Computed values

amorphous indium-zinc oxide (5:1 In:Zn), 102 O atoms, pristine, quenched model 5 | r2SCAN (remark: not checked against measurements; a learned potential made the glass) | σ of the initial-state O 1s CLS over atoms 0.31 eV | lowest initial-state O 1s BE shift relative to the site average -0.65 eV | max. initial-state O 1s BE shift (vs. the mean of these O atoms) 0.92 eV
amorphous 2:3:1 indium-gallium-zinc oxide, 102 O atoms, pristine, quenched model 6 | r2SCAN (remark: not checked against measurements; a learned potential made the glass) | σ of the initial-state O 1s CLS over atoms 0.40 eV | lowest initial-state O 1s BE shift relative to the site average -1.01 eV | max. initial-state O 1s BE shift (vs. the mean of these O atoms) 1.09 eV